## Ge2SeS (P21/m, no. 11)
r2SCAN+SOC results
remark: The undoped crystal's own electrons and holes change the coefficient by 10 μV/K or more up to 10¹⁸ per cm³ at 900 K, and the second set's often at heavier doping and lower temperature too. Those values hang on the gap, and on giving electrons and holes the same relaxation time. r2SCAN usually makes a gap too narrow. HSE06 gives these bands a gap of 1.52 eV
S (undoped, highest-σ direction, 600 K): -475 μV/K
S (undoped, highest-σ direction, 900 K): -370 μV/K
undoped Seebeck coefficient along the second-best conducting direction at 600 K: -671 μV/K
undoped Seebeck coefficient along the second-best conducting direction at 900 K: -474 μV/K
600 K undoped thermopower along the axis of third-highest σ: -225 μV/K
900 K undoped thermopower along the axis of third-highest σ: -83 μV/K

## Eu2H3Cl (P-3m1)
DFT-r2SCAN results
computed VBM–CBM gap: 0.2 eV